1. non-crystalline 38.9Al$_2$O$_3$–61.1HfO$_2$ (mol%): r2SCAN with HSE06's shift (remark: a learned potential made the glass) computed optical band gap E$_g$ from the Tauc plot 5.82 eV, refractive index (633 nm) 1.896
2. amorphous Al46Hf21Lu18Zr15 oxide: r2SCAN with HSE06's shift (remark: a learned potential made the glass) computed optical band gap E$_g$ from the Tauc plot 5.52 eV, refractive index (633 nm) 1.907